Calculations on a neutral Sc vacancy (next to 4 Au, 4 Rh and 6 Sc) in Sc3RhAu2 [P4/mmm] (24-atom cell, from the pure elements) with HSE06 (remark: doubtful: it includes the strain energy of another functional's geometry) yield an E_f of 3.10 eV. Calculations on neutral interstitial N in tetragonal SrMg2Zn2 [#139] (25-atom cell, chemical potentials of the pure elements) with rMS-RPBEl (remark: doubtful: it includes the strain energy of another functional's geometry) yield an E_f of -0.28 eV. With PBEsol, we obtain for a neutral vacant K site (site 2 of 2) in orthorhombic ordered K2CuAs0.5Sb0.5 [#38] (32-atom cell, chemical potentials of the pure elements) an E_f of 1.41 eV. Calculations on a neutral vacant Sc site in monoclinic Na2YScSe4 [#10] (32-atom cell, chemical potentials of the pure elements) with r²SCAN yield an E_f of 8.50 eV. With r2SCAN+rVV10+SOC, we obtain for a neutral vacant Te site (site 1 of 6) in trigonal CdHgZnTe3 [#156] (36-atom cell, chemical potentials of the pure elements) (remark: doubtful: it includes the strain energy of another functional's geometry) an E_f of 2.12 eV. With PBEsol, we obtain for a neutral vacant O site in α-UOF4 (36-atom cell, chemical potentials of the pure elements) an E_f of 1.38 eV. Calculations on a neutral vacant Hf site in tetragonal HfIrRh2 [#123] (32-atom cell, chemical potentials of the pure elements) with r²SCAN yield an E_f of 6.01 eV. Calculations on a neutral vacant Ti site (next to 3 C and 3 N) in rhombohedral Ti8C4N3O [#166] (32-atom cell, chemical potentials of the pure elements) with OFR2 (remark: doubtful: it includes the strain energy of another functional's geometry) yield an E_f of 5.86 eV. Calculations on a neutral Cd vacancy in RaCdSbF [P4/nmm] (32-atom cell, from the pure elements) with BEEF-vdW (remark: doubtful: it includes the strain energy of another functional's geometry) yield an E_f of 0.89 eV. Calculations on a neutral Cs vacancy in elpasolite Cs2NaLaCl6 [Fm-3m] (30-atom cell, from the pure elements) with r²SCAN (remark: doubtful: the cell's symmetry or starting geometry may have kept it from a lower structure) yield an E_f of 6.14 eV. With HSE06, we obtain for a neutral In vacancy in InGaAl2N4 [I-42m] (40-atom cell, from the pure elements) an E_f of 6.18 eV. Calculations on a neutral vacant Al site in hexagonal TiPdAl [#194] (36-atom cell, chemical potentials of the pure elements) with PET-OMAD-S (machine-learned potential) yield an E_f of 2.49 eV.